Calculated properties

Formula  Symmetry  Functional  G [GPa]  Elastic modulus (E) [GPa]  experiment
LaPt2Ge2  P2_1/c  DFT (r2SCAN)  50  135  -
white P  P-1  r2SCAN+rVV10  5  12  P (white, I-43m): shear modulus = 1.77 GPa, Young's modulus = 4.61 GPa
Ca3AlN3  P21/c  DFT (r2SCAN)  53  136  -
BaBiO(BO3)  Pnma  r2SCAN+rVV10  33  84  -
V3B4  Immm  DFT (r2SCAN)  249  583  -
Y2BeO4  Pnma  DFT (r2SCAN)  64  163  -
Hf2Sb3Te  Pnnm  r2SCAN+rVV10  44  112  -
TiMnZnGa  Pmmm  DFT (r2SCAN)  66  163  -
InAsO3  Pnma  DFT (r2SCAN)  61  157  -
Rb2Sb4S7  P-1  r2SCAN+rVV10  7  18  -
Cu2Ga2SeS3  C2  DFT (r2SCAN)  37  97  -
La3Ni2Ge2  Immm  DFT-PBEsol  21  56  -
β-MoB2  -  DFT (r2SCAN)  237  567  MoB2 (phase not stated): Young's modulus = 569 GPa
GaZr4Se8  R-3m  r2SCAN+rVV10  27  62  -
Co2TeSeBr2  Pmm2  r2SCAN+rVV10  24  60  -
BaSm2CoO5  Imm2  r2SCAN+U  56  148  -
PtCu7  Fm-3m  DFT (r2SCAN)  67  178  -
Cu2MgSnTe4  I-4  r2SCAN+rVV10  20  52  -
Ag4TeSe5  I4/m  DFT (r2SCAN)  22  60  -
Cd3Te2Se  Imm2  r2SCAN+rVV10  14  38  -
Dy2ZrS5  Pnma  r2SCAN+rVV10  51  130  -
BaSr2Zn4  Immm  DFT (r2SCAN)  8  22  -
Ba7Ti2Nb4O21  R-3m  DFT (r2SCAN)  60  156  -
HgZnBe2Se4  I-42m  r2SCAN+rVV10  32  84  -